DFT results

An N atom (bonded to 2 C and Si, and to Mo of the surface) of intact adsorbed SiH3(NMe2) on bare Mo(110) (coverage 0.89 per nm²) was studied in PBEsol ΔSCF on r2SCAN+rVV10 geometries (remark: not checked against measurements; at best metastable, as a reacted form is lower), where its core-level N 1s binding-energy shift (relative to N bonded to 2 C and Si in gaseous SiH3(NMe2), after adding the adsorbate-free surface's work function) equals -0.77 eV.

A F_O-F_O pair in cubic Y2O3 (Ia-3, #206) (charge +1, spin 1/2, about C1 symmetry) was studied in r2SCAN on HSE06 geometries (remark: this charge is never the stable one), where its combined contribution of all fluorine atoms to the net spin magnetisation equals 0.18 electrons, its combined contribution of all oxygen atoms to the net spin magnetisation equals 0.29 electrons and its combined contribution of all yttrium atoms to the net spin magnetisation equals 0.53 electrons.

Within TASK on r2SCAN geometries, S-doped AlP (F-43m, 3.8×10²⁰ cm⁻³, 1.56% of P sites substituted) (periodic array of neutral dopants, at the undoped r2SCAN lattice, no spin-orbit coupling) (remark: not checked against measurements) is found to have a free electrons per dopant of 1.

subsurface nitrogen occupying an interstitial position in Rh(100) (the most weakly bound atom of an adsorbed layer of 5.2 N atoms/nm² (3 per cell), with the others left on the surface, most stable site up to 2.15 Å deep) was studied in rev-vdW-DF2, where its N height above the topmost atoms of the clean surface equals -0.56 angstrom, its shortest N–Rh distance equals 1.84 angstrom, its distance from N to its nearest N neighbor in the adlayer equals 3.58 angstrom and its AIM atomic charge q_N equals -0.73 e.